Calculations on interstitial As in bixbyite In2O3 (Ia-3) with r²SCAN with HSE06 band edges (remark: a lower state may be missing) yield a max. stable charge state q of 5 e and a lowest charge state that is stable of 0.00 e.
With PBEsol on HSE06 geometries, we obtain for substitutional vanadium in diamond cubic silicon (charge -1, spin 1, about Td symmetry, nucleus: V with 4 Si at 2.44 to 2.45 Å, part of the defect and with the most spin) a Voronoi spin population of the atom of 1.815 electrons.